r2SCAN gives arsenic substituted on an Si site at the coincidence interface of tetragonal MoSi2(110) with O-terminated low (α) quartz SiO2(0001) (most stable site, solute coverage 1 atom per 1.59 nm², 9:7 coincidence cell, 19° rotation, SiO2 strained 4.4% and 4%) (remark: an idealized interface, with no sites tried inside the SiO2; the partner has distorted) a distance from the As solute to the nearest Mo atom of 2.52 Å, a distance from the As solute to the nearest Si atom of 2.66 Å, a distance from the As solute to the nearest O atom of 3.20 Å, an atoms-in-molecules (AIM) charge of the As solute atom of -0.61 e and a Voronoi cell volume of the As solute of 19.8 Å³.